[HSE06 hybrid DFT] 4H-SiC, defect pair of substitutional Cl on the C site and C on the Si site (Cl(C)–C(Si)), 4H polytype, charge 0, spin 1/2, on the hexagonal site of C and the quasi-cubic site of Si, about Cs symmetry, nucleus: C with 3 C at 1.60 to 1.61 Å, part of the defect, 4.25 Å from the atom with the most spin: isotropic ¹³C hyperfine coupling a = 2.72 MHz, axial ¹³C hyperfine coupling b (A∥ = a + 2b) = 0.15 MHz, net spin on the atom (in its Voronoi cell) = 0.000 electrons
[HSE06 hybrid DFT] diamond (C), defect pair of O at a substitutional site and Al at a substitutional site (O(C)–Al(C)), charge -2, spin 1/2, about C1 symmetry, nucleus: C with 3 C at 1.48 to 1.49 Å, with the most spin: isotropic ¹³C hyperfine coupling a = 174 MHz, axial ¹³C hyperfine coupling b (A∥ = a + 2b) = 70.8 MHz, net spin on the atom (in its Voronoi cell) = 0.598 electrons, net s spin on the atom (in its PAW sphere) = 0.037 electrons, net p spin on the atom (in its PAW sphere) = 0.384 electrons